Computed values

CuInC4N4 [P-43m]; DFT (r2SCAN); electron band mass: 2.11 m_e
Rb2PdF3Cl [Amm2, No. 38]; TASK (remark: doubtful); electron band mass: 3.13 m_e
C4H11NO2Te [Pmn21, No. 31]; r2SCAN+D3(BJ); electron band mass: 0.94 m_e
C16H10HgN4S4 [C2], -0.8% biaxial strain in the (001) plane; rVV10 (remark: doubtful); electron band mass: 0.57 m_e
Ga3AlSe2S2 [P3m1, No. 156]; rev-vdW-DF2; electron band mass: 0.51 m_e
C6H14Cl4CoP2 [P21/c, No. 14]; DFT (LDA) (remark: doubtful); electron band mass: 6.15 m_e
MgLaYO4 [Aem2, No. 39]; DFT (r2SCAN); electron band mass: 1.15 m_e
LiZnCdGaSe4 [I-4, No. 82], +0.75% biaxial strain in the (110) plane; GLLB-SC; electron band mass: 0.17 m_e
bcc Ar [Im-3m]; HSE06+D3; electron band mass: 0.61 m_e; vs observed: Ar (solid, Fm-3m): electron mass = 0.45 m_e (from Wannier series of CH3I impurity, impurity exciton spectra)
Al5PAs3Sb [C2, No. 5], C2 order with 50% unlike pairs; DFT (PBEsol); electron band mass: 0.33 m_e
CdMg2ZnTe4 [Pmm2, No. 25]; DFT (r2SCAN); electron band mass: 0.16 m_e
Sr2ScAuO6 [Fm-3m, No. 225], at 6 GPa; DFT (LDA) (remark: doubtful); electron band mass: 0.51 m_e
Cd7BeSeTe7 [R3m, No. 160]; DFT (r2SCAN); electron band mass: 0.13 m_e
C5FeO5 [C2/c, No. 15], at 2 GPa; rVV10 (remark: doubtful: two programs disagree under rVV10); electron band mass: 4.39 m_e
SrPdCl6 [R-3, No. 148]; DFT (r2SCAN); electron band mass: 2.31 m_e
KCdCO3H [P-6m2]; SCAN; electron band mass: 0.36 m_e
Mg2HfZrN4 [P2/m, No. 10], -2% biaxial strain in the (001) plane; rev-vdW-DF2 (remark: doubtful); electron band mass: 0.35 m_e
C3H9ClSi [P21/m, No. 11], +3.6% shear strain between [001] and [010]; rVV10; electron band mass: 0.53 m_e
C8H18N2O4 [C2/m, No. 12]; vdW-DF-C09; electron band mass: 2.50 m_e
Zr4Rh4SbAs3 [P-43m, No. 215]; hybrid DFT (HSE06); electron band mass: 0.33 m_e
C10H22MnN4O16P4 [P-1, No. 2]; vdW-DF-C09 (remark: doubtful); electron band mass: 7.19 m_e
IrAsTe [Pca21, No. 29]; DFT (PBEsol); electron band mass: 0.67 m_e
CFN [Imm2, No. 44], at 3 GPa; HSE06+D3; electron band mass: 0.79 m_e
AuAgS4 [P2/c, No. 13]; DFT (r2SCAN); electron band mass: 0.30 m_e